{"formula": "GeSSn2Te2", "sg": "P3m1, #156", "xc": "DFT-LDA", "volume [Å³ per atom]": 27}
{"formula": "BaN8OSi6", "sg": "Imm2, #44", "case": "-3.6% (001) biaxial strain", "xc": "DFT (PBEsol)", "volume [Å³ per atom]": 11}
{"formula": "CuGa2LiS4", "sg": "I-42m, #121", "xc": "DFT (PBEsol)", "volume [Å³ per atom]": 19}
{"formula": "Al2MgSrZn", "sg": "Imm2, #44", "xc": "r2SCAN meta-GGA", "volume [Å³ per atom]": 23}